Computed values

Calculations on neutral antimony on the tellurium site (SbTe) (3-fold site) in BiSb2Te4 (R-3m, #166) (28-atom cell, from the pure elements) with rev-vdW-DF2 (remark: doubtful: it includes the strain energy of another functional's geometry) yield an E_f of -0.07 eV. With rev-vdW-DF2, we obtain for a neutral missing platinum atom (VPt) (site 3 of 4) in Pt-Cu-Al compound Pt4Cu2Al9 (P3m1, #156) (45-atom cell, from the pure elements) (remark: doubtful: it includes the strain energy of another functional's geometry) an E_f of 2.89 eV. Calculations on neutral manganese on the selenium site (MnSe) in MnNiSe2O8 (P-3m1, #164) (36-atom cell, from the pure elements) with PBEsol (remark: not the ground state) yield an E_f of -2.70 eV. With HSE06, we obtain for a neutral hydrogen interstitial (H_i) in HfZrGe2O8 (Pm, #6) (24-atom cell, from the pure elements) (remark: doubtful: it includes the strain energy of another functional's geometry) an E_f of 1.58 eV. With PBEsol, we obtain for a neutral missing niobium atom (VNb) in Li3Ba2NbN4 (lithium barium niobium nitride) (C2/c, #15) (60-atom cell, from the pure elements) (remark: doubtful: a label or description may not fit the structure that was computed) an E_f of 11.10 eV. With optPBE-vdW, we obtain for a neutral missing sodium atom (VNa) (site 1 of 2) in Na2TlSbI6 (R3, #146) (30-atom cell, from the pure elements) (remark: doubtful: it includes the strain energy of another functional's geometry) an E_f of 3.28 eV. With r2SCAN, we obtain for neutral interstitial barium (Ba_i) in Ba-Sr-Pd compound Ba2SrPd9 (C2/m, #12) (36-atom cell, from the pure elements) an E_f of 1.73 eV. Calculations on neutral germanium on the tin site (GeSn) in SnGe5 (tin germanide) (Pmm2, #25) (24-atom cell, Sn-rich) with LDA yield an E_f of -0.18 eV. With r²SCAN+D3(BJ)+SOC, we obtain for a neutral Na vacancy in NaIrS2 (P-3m1) (36-atom cell, from the pure elements) an E_f of 2.35 eV. With MS0, we obtain for neutral tantalum on the silicon site (TaSi) (site 7 of 7) in TaSi7C8 (Cm, #8) (32-atom cell, from the pure elements) (remark: doubtful: it includes the strain energy of another functional's geometry) an E_f of 3.29 eV. Calculations on a neutral missing phosphorus atom (VP) in α-SrGeP2O8 (48-atom cell, from the pure elements) with HSE06 yield an E_f of 12.75 eV. With SevenNet-0 (machine-learned potential), we obtain for a neutral Te interstitial in MgZn7Se2Te6 (P1) (32-atom cell, from the pure elements) an E_f of 1.66 eV. Calculations on a neutral N-on-C antisite in Zr2NbCN2 (I4/mmm) (30-atom cell, from the pure elements) with PBEsol yield an E_f of -1.37 eV. With r2SCAN, we obtain for a neutral missing zinc atom (VZn) in Hf4ZnGaN2 (hafnium zinc gallium nitride) (P-6m2, #187) (32-atom cell, from the pure elements) an E_f of 2.49 eV. With r2SCAN, we obtain for a neutral Cu vacancy in Sc5Cu2 (C2/c) (28-atom cell, Sc-rich) an E_f of 0.91 eV. Calculations on neutral silver on the selenium site (AgSe) (4-fold site) in Ba2Ag2Se3 (barium silver selenide) (P-1, #2) (28-atom cell, from the pure elements) with HSE06 (remark: doubtful: it includes the strain energy of another functional's geometry) yield an E_f of 3.67 eV. Calculations on a neutral O interstitial in VCr2AlB4 (Pmmm) (32-atom cell, from the pure elements) with PBEsol yield an E_f of -1.59 eV. With mBEEF, we obtain for a neutral missing radium atom (VRa) in Ra2ZrO4 (radium zirconium oxide) (I4/mmm, #139) (35-atom cell, from the pure elements) (remark: doubtful: it includes the strain energy of another functional's geometry) an E_f of 7.65 eV. With HSE06, we obtain for neutral interstitial zinc (Zn_i) in La-Rh-Zn compound La6RhZn2 (P-62m, #189) (27-atom cell, from the pure elements) (remark: doubtful: it includes the strain energy of another functional's geometry) an E_f of -0.41 eV. Calculations on a neutral missing zinc atom (VZn) in Ca-La-Zn-Ga compound Ca2LaZn2Ga2 (R-3m, #166) (28-atom cell, from the pure elements) with r²SCAN+SOC (remark: doubtful: it includes the strain energy of another functional's geometry) yield an E_f of 1.39 eV. Calculations on a neutral missing aluminum atom (VAl) in Y-Al compound Y3Al2 (P4/mbm, #127) (30-atom cell, Y-rich) with PET-OMat-S (machine-learned potential) yield an E_f of 0.80 eV. With LAK, we obtain for a neutral missing fluorine atom (VF) in NaMgSO4F (C2/c, #15) (32-atom cell, from the pure elements) (remark: doubtful: it includes the strain energy of another functional's geometry) an E_f of 7.27 eV. With PBEsol, we obtain for a neutral N vacancy (next to 1 In and 5 Sc) in Sc6InN7 (R-3) (28-atom cell, from the pure elements) an E_f of 2.83 eV. Calculations on neutral iridium on the lithium site (IrLi) in KLi6IrO6 (potassium lithium iridium oxide) (R-3m, #166) (28-atom cell, from the pure elements) with PBEsol yield an E_f of 4.99 eV.